{"compound": "O vacancy near the interface of SiO₂ on Si₀.₇₅Ge₀.₂₅(110) strained to Si", "system": "3.4 Å from interface 2 in a-SiO₂, coordinated by 2 Si", "method": "TASK", "remark": "one site in one model; one charge is only metastable; the carrier is trapped on other atoms nearby; its rebonding leaves an atom further out short of a bond; the same calculation in HSE06 missed its lab check", "Et − Ev (+2/+1), Si₀.₇₅Ge₀.₂₅ [eV]": -0.13, "Et − Ev (+1/0), Si₀.₇₅Ge₀.₂₅ [eV]": -1.65}